Calculated properties

Task: estimate the HSE06 on r2SCAN geometries result for a Zn atom (neighbours O at 1.92, 1.97 and 2.01 Å; nearest metal In at 2.77 Å; 5.1 Å from the defect) at an O vacancy (charge +1; the missing O was bonded to 2 In, 1 Ga and 1 Zn; nearest metals Ga at 1.9 Å, Zn at 2.4 Å, In at 2.7 Å, In at 2.8 Å and Zn at 3.4 Å) in low-density a-InGaZnO4 model with ρ = 4.75 g·cm⁻³ (remark: not checked against measurements; a learned potential made the glass; the isotropic part lacks core polarization; this form is never the stable one in HSE06).
Answer: isotropic ⁶⁷Zn hyperfine coupling 246 MHz, principal ⁶⁷Zn hyperfine value (smallest in size) 234 MHz, principal ⁶⁷Zn hyperfine value (middle in size) 238 MHz and principal ⁶⁷Zn hyperfine value (largest in size) 267 MHz